Computed values

crystal & case & method & remark & standard redox potential (vs. SHE) [V] \\
\hline
the aqueous half-reaction [TiCl(OH)4]⁻ + e⁻ ⇌ [TiCl(OH)4]²⁻ & - & LC-ωPBE-D3(BJ)/SMD//B3LYP-D4 with no outer waters and a literature proton hydration energy & the same calculation in ωB97M-V/SMD missed its lab check; the method's mean absolute error on like measurements is 0.44 V & -1.21 \\
the aqueous half-reaction [Cu(C6H5N3)2(H2O)4]²⁺ + e⁻ ⇌ [Cu(C6H5N3)2(H2O)]⁺ + 3 H2O & ligand, in any protonation state: benzotriazole & PBE0-D3(BJ)/SMD//B3LYP-D4 with no outer waters and a literature proton hydration energy & the same calculation in ωB97M-V/SMD missed its lab check; the method's mean absolute error on like measurements is 0.38 V & 0.76 \\
the aqueous half-reaction [WOF4(H2O)] + H⁺ + e⁻ ⇌ [WF4(OH)(H2O)] & - & r2SCAN-D4/SMD//B3LYP-D4 with no outer waters & the same calculation in ωB97M-V/SMD missed its lab check; the method's mean absolute error on like measurements is 0.26 V & -0.89 \\
aqueous half-reaction [TeO$_{2}$F(OH)$_{3}$]²⁻ + 2 H⁺ + 2 e⁻ → [TeO$_{2}$F(OH)]²⁻ + 2 H$_{2}$O & - & LC-ωPBE-D3(BJ)/SMD//B3LYP-D4 with no outer waters & the same calculation in ωB97M-V/SMD missed its lab check; the method's mean absolute error on like measurements is 0.44 V & 0.96 \\
aqueous [WOCl(OH)$_{3}$(H$_{2}$O)]⁻,H⁺/[WCl(OH)$_{4}$(H$_{2}$O)]⁻ couple (one e⁻) & - & LC-ωPBE-D3(BJ)/SMD//B3LYP-D4 with no outer waters & the same calculation in ωB97M-V/SMD missed its lab check; the method's mean absolute error on like measurements is 0.44 V & -0.79 \\
one-electron aqueous reduction converting [WO$_{2}$Cl(OH)$_{2}$(H$_{2}$O)]⁻ into [WOCl(OH)$_{4}$]²⁻ & - & r2SCAN-D4/SMD//B3LYP-D4 with no outer waters and a literature proton hydration energy & the same calculation in ωB97M-V/SMD missed its lab check; the method's mean absolute error on like measurements is 0.26 V & -1.59 \\
aqueous half-reaction [TeOF3(OH)2]⁻ + 2 H⁺ + 2 e⁻ ⇌ [TeF3(OH)2]⁻ + H2O & - & ωB97M-V/SMD//B3LYP-D4 with no outer waters & this method missed its lab check; the method's mean absolute error on like measurements is 0.49 V & 1.18 \\
[TiF$_{3}$(H$_{2}$O)$_{3}$]⁺/⁰ couple in water & - & ωB97M-V/SMD//B3LYP-D4 with 12 explicit outer waters & the method's mean absolute error on like measurements is 0.19 V & 0.27 \\
half-cell reaction [Ni(NH$_{3}$)$_{2}$(H$_{2}$O)$_{4}$]³⁺(aq) + e⁻ ⇌ [Ni(NH$_{3}$)$_{2}$(H$_{2}$O)$_{4}$]²⁺(aq) & - & ωB97M-V/C-PCM//B3LYP-D4 with no outer waters and a literature proton hydration energy & the same calculation in ωB97M-V/SMD missed its lab check & 3.50 \\
the aqueous half-reaction [GeCl2(OH)2(H2O)] + 2 H⁺ + 2 e⁻ ⇌ [GeCl2(H2O)] + 2 H2O & - & r2SCAN-D4/SMD//B3LYP-D4 with 12 explicit outer waters & the method's mean absolute error on like measurements is 0.30 V & -0.16 \\
aqueous half-reaction [Cu(C$_{5}$H$_{8}$NO$_{2}$)(H$_{2}$O)$_{3}$]⁺ + e⁻ → [Cu(C$_{5}$H$_{8}$NO$_{2}$)(H$_{2}$O)] + 2 H$_{2}$O & ligand, in any protonation state: L-prolinate & r2SCAN-D4/SMD//B3LYP-D4 with 12 explicit outer waters & the method's mean absolute error on like measurements is 0.30 V & -0.40 \\
aqueous half-reaction [TiCl(OH)(H$_{2}$O)$_{4}$]²⁺ + e⁻ ⇌ [TiCl(OH)(H$_{2}$O)$_{4}$]⁺ & - & r2SCAN-D4/SMD//B3LYP-D4 with no outer waters and a literature proton hydration energy & the same calculation in ωB97M-V/SMD missed its lab check; the method's mean absolute error on like measurements is 0.26 V & 0.29 \\